Computed values

r2SCAN with spin–orbit coupling predicts that C8H12O6P2 (P21/c) has a VB spin splitting of 0.00 meV, a valence-band linear Rashba/Dresselhaus spin-splitting coefficient of 0.00 eV Å, a conduction-electron spin splitting of 0.00 meV and a k-linear conduction-band spin-splitting coefficient of 0.00 eV Å. r2SCAN with spin–orbit coupling predicts that Na2Pb2USe6 (C2/m) has a VB spin splitting of 0.00 meV, a valence-band linear Rashba/Dresselhaus spin-splitting coefficient of 0.00 eV Å, a conduction-electron spin splitting of 0.00 meV and a k-linear conduction-band spin-splitting coefficient of 0.00 eV Å. r2SCAN with spin–orbit coupling predicts that FeSi4P4 (P1) has a VB spin splitting of 1 meV and a conduction-electron spin splitting of 9 meV. r2SCAN with spin–orbit coupling gives SrCaSi (Pnma) a VB spin splitting of 0.00 meV, a valence-band linear Rashba/Dresselhaus spin-splitting coefficient of 0.00 eV Å, a conduction-electron spin splitting of 0.00 meV and a k-linear conduction-band spin-splitting coefficient of 0.00 eV Å.